First-principles data

When interstitial B at the coincidence interface of tetragonal MoSi2(110) with β-Si3N4(0001) (one solute atom per 0.53 nm², matched at 3:1 surface cells, rotated by 29.9°, Si3N4 strained by 3.1% and 2.8%) is calculated with DFT (r2SCAN) (remark: not checked against measurements; an idealized interface, with no sites tried inside the Si3N4), the segregation energy at the most stable site, relative to an interstitial site in bulk MoSi2 (negative = favourable) is -2.95 eV.
We ran DFT (PBEsol) on Cl at the asymmetric 60° grain boundary (-9 3 4)/(-5 -1 20) in C11b MoSi2 (lowest arrangement found, 3.32 solute atoms per nm²) (remark: not checked against measurements; the solute changed the boundary's structure; counted from an added atom in the bulk, though it's lower there on a host's site; may not be converged with the cell's size; a lower structure may exist) and found that its segregation energy from an interstitial site in bulk MoSi2 (negative if bound) (mean per solute atom) is -7.12 eV.